ωB97M-V with measured sublimation enthalpies gives the reaction 1/2 [RuCl2(CO)3]2(g) + 2 HI(g) → Ru(s) + 3 CO(g) + I2(g) + 2 HCl(g) (remark: this method missed its lab check) a ΔH(298 K) of reaction of 1.94 eV.

ωB97M(2) with measured sublimation enthalpies predicts that the reaction MoCp(CO)2(NO)(g) + 17/18 O3(g) → Mo(s) + 5/6 CpH(g) + 2 CO2(g) + 5/6 CO(g) + NO(g) (remark: the same calculation in ωB97M-V missed its lab check) has a ΔH(298 K) of reaction of -6.06 eV.